## (100)-oriented spinel Ni3O4 surface
DFT-r2SCAN results
work function: 5.49 eV

## PrIrI [P-3m1]
r²SCAN+D4 results
density: 8.06 g/cm³
energy above competing phases: -26 meV/atom
states at Fermi level: 0.29 per eV per atom

## ZrSiO4 [I41/amd], interstitial Li
r²SCAN, against HSE06's band edges results
defect's donor level, below the conduction-band bottom: 1.17 eV
defect's deepest level, from the nearer band edge: 1.17 eV

## ordered Ge0.5Si0.5S2 [P21/c, monoclinic]
DFT-r2SCAN results
shear modulus: 5 GPa
Young's modulus: 13 GPa

## BiInSeS2 [P21/m, monoclinic], neutral indium vacancy defect, μ_In at the In-rich limit
DFT-r2SCAN results
defect formation energy: 3.81 eV

## (21-31)-oriented Sr3Al2O6 surface [R-3, rhombohedral]
DFT-r2SCAN results
remark: may be polar
surface energy: 1.25 J/m²

## (0001)-oriented Ti3C2Sb surface [P63/mmc, hexagonal]
PET-MAD, on structures that it relaxed and DFT didn't results
remark: on (0001), nearest to Sb
barrier to splitting gaseous H2 by a learned potential, which relaxed the structures: 0.363 eV

## (11-20)-oriented ordered Ga0.5Al0.5Sb surface [R3m, rhombohedral]
band alignment (HSE06, as a correction to r²SCAN+rVV10) results
margin for making hydrogen at pH 7 by HSE06: 0.29 eV
margin for making oxygen at pH 7 by HSE06: -0.30 eV
limiting margin for splitting neutral water by HSE06 at the most stable face: -0.30 eV

## (0001)-oriented Sb2Te2S surface [R-3m, rhombohedral]
RPBE results
adsorption energy of H by RPBE: 1.32 eV

## (102)-oriented InBF4 surface [Pnma, orthorhombic]
DFT-r2SCAN results
surface energy: 0.09 J/m²

## (101)-oriented ErMo2Al4 surface [I4/mmm, tetragonal]
DFT-r2SCAN results
work function: 3.31 eV

## Ba24RhSn7O40 [I-4]
DFT-r2SCAN results
net moment: 0.04 μB per atom